Calculated properties

compound	space group	functional	result
triclinic C12H10Cd2N16	P-1	r2SCAN+rVV10 shifted to the HSE06 gap	long-wavelength index of refraction 1.97; high-frequency relative permittivity 3.90; 589 nm refractive index 2.12; double refraction at long wavelengths 0.625; birefringence at a wavelength of 589 nm 0.803; E_onset (direct absorption, α = 1/μm) 2.61 eV
cubic Ba2AlUS6	Fm-3m	r2SCAN shifted to the HSE06 gap	long-wavelength index of refraction 2.59; high-frequency relative permittivity 6.71; 589 nm refractive index 3.01; E_onset (direct absorption, α = 1/μm) 2.11 eV; theoretical absorption onset relative to the band gap 0.50 eV; E_onset (direct absorption, α = 10/μm) 2.44 eV